Simulation summary

* Ba2TiSnO6 (space group Pmm2), +1.2% biaxial strain in the (100) plane: rigid-ion Morse (force field) (remark: doubtful) volume 13.6 Å³ per atom
* MnFeAuAl (space group F-43m): PBEsol largest spin moment on one atom 3.087 μB, Poisson's ratio (Hill average) 0.352, longitudinal speed of sound in a polycrystal 4.937 km/s, transverse speed of sound in a polycrystal 2.359 km/s, elastic Debye temperature 332.1 K
* NbVO4 (space group I41md, #109): revPBE (remark: doubtful: it includes the strain energy of another functional's geometry) formation energy -2.39 eV per atom
* ordered In0.5Ga0.5Se (space group P-6m2, #187): rSCAN (remark: doubtful: it includes the strain energy of another functional's geometry) formation energy -0.66 eV per atom